DFT results

formula	space group	functional	mean atomic volume [Å³/atom]
Nb₂VCr	C2, no. 5	r²SCAN	15.2